[r2SCAN meta-GGA] YMgMn4 in F-43m: magnetic moment = 0.00 μB/atom
[r2SCAN+rVV10] thoreaulite (SnTa2O6): magnetic moment = 0.00 μB/atom
[r2SCAN meta-GGA] TaNbCo2B4 in Pmc21, #26: magnetic moment = 0.00 μB/atom
[r2SCAN meta-GGA] HfTiAs in Pnma (remark: the magnetic order is undecided): magnetic moment = 0.08 μB/atom
[r2SCAN meta-GGA] Pa3Pt3Bi4 in I-43d, #220 (remark: the magnetic order is undecided): magnetic moment = 0.00 μB/atom
[r2SCAN+D4] CN2S2Cl2 in Fmm2, #42: magnetic moment = 0.00 μB/atom
[DFT (PBE)] Mg4RhAu in I4/mcm: magnetic moment = 0.00 μB/atom
[r2SCAN+U] MgMn2PdO6 in Cmmm, #65: magnetic moment = 0.60 μB/atom
[r2SCAN meta-GGA] PtMoO4 in C2/c: magnetic moment = 0.00 μB/atom
[r2SCAN+U] RbCuCrF6 in C2, #5: magnetic moment = 0.00 μB/atom
[r2SCAN+U] Na3Fe5O9 in C2/c, #15: magnetic moment = 0.00 μB/atom
[r2SCAN meta-GGA] Nb2MnB2 in P4/mbm, #127: magnetic moment = 0.00 μB/atom
[r2SCAN+U] Ga2Cr3O8 in P1, #1: magnetic moment = 0.62 μB/atom
[DFT (PBE)] RbCuSe in P63/mmc: magnetic moment = 0.00 μB/atom
[r2SCAN meta-GGA] Sr2Bi2Fe4O11 in Amm2: magnetic moment = 0.00 μB/atom
[DFT (PBE)] NpPdSb in P63mc: magnetic moment = 0.00 μB/atom
[r2SCAN+rVV10] Hf5CrTe2 in I4/mcm: magnetic moment = 0.00 μB/atom
[r2SCAN+rVV10] Na3Mn8As3Te5 in Pmm2, #25: magnetic moment = 0.00 μB/atom
[r2SCAN meta-GGA] CuZn2AlTe4 in I-42m: magnetic moment = 0.00 μB/atom
[r2SCAN+rVV10] Ra2AuBi in Fm-3m, #225: magnetic moment = 0.00 μB/atom
[r2SCAN+rVV10] MnSeI in C2/m, #12 (remark: the magnetic order is undecided): magnetic moment = 1.33 μB/atom
[r2SCAN+U+rVV10] brownmillerite-type Ca2MnGaO5 in Ima2, #46: magnetic moment = 0.44 μB/atom
[r2SCAN meta-GGA] Mn3RhAl4 in P4/mmm (remark: the magnetic order is undecided): magnetic moment = 0.32 μB/atom
[r2SCAN+U] Sr2FeO3F in P4/nmm: magnetic moment = 0.00 μB/atom